Computed values

Mo(110)-(2×1)-O (θ = 1/2, 3-fold hollow sites), S atom (in SH; bonded to H, and to 3 Mo of the surface) of reacted H2S (split into SH (on Mo) and H (on Mo)), areal coverage of 0.89 per square nanometer
functional: r2SCAN+rVV10
remark: other products may be lower
bond length d(S-H): 1.36 Å
shortest adsorbate–surface S–Mo distance: 2.48 Å
longest S–Mo bond length to the surface: 2.73 Å
vertical offset Δz from the highest non-H atom of the pre-adsorption surface: 0.9 Å

adsorbate-free cubic-phase TaN(100) with structural distortion, S atom (in SH; bonded to H, and to 2 Ta of the surface) of reacted H2S (split into SH (on Ta) and H (on Ta)), areal coverage of 0.65 per square nanometer
functional: r2SCAN+rVV10
remark: the thin slab distorts; the surface is metastable, as it has a lower form; other products may be lower
bond length d(S-H): 1.35 Å
shortest adsorbate–surface S–Ta distance: 2.62 Å
longest S–Ta bond length to the surface: 2.63 Å
vertical offset Δz from the highest non-H atom of the pre-adsorption surface: 1.7 Å

Ru(0001), with a quarter layer of O in hcp hollows (2×2), S atom (bonded to 2 H, and to Ru of the surface) of intact adsorbed H2S, coverage 0.99 per nm²
functional: r2SCAN+rVV10
bond length d(S-H): 1.36 Å
S(adsorbate)-Ru(surface) bond distance: 2.39 Å
vertical offset Δz from the highest non-H atom of the pre-adsorption surface: 1.2 Å

bare CoSi2(111), ending in a Si-Co-Si trilayer, S atom (bonded to H and C, and to Co of the surface) of intact adsorbed MeSH, coverage 0.91 per nm²
functional: r2SCAN+rVV10
bond length d(S-H): 1.36 Å
bond length d(S-C): 1.82 Å
S(adsorbate)-Co(surface) bond distance: 2.24 Å
vertical offset Δz from the highest non-H atom of the pre-adsorption surface: 1.9 Å

pristine NiAl(110), S atom (bonded to H and C, and to Ni of the surface) of intact adsorbed BuSH, areal coverage of 1.08 per square nanometer
functional: r2SCAN+rVV10
bond length d(S-H): 1.35 Å
bond length d(S-C): 1.84 Å
S(adsorbate)-Ni(surface) bond distance: 2.24 Å
vertical offset Δz from the highest non-H atom of the pre-adsorption surface: 2.3 Å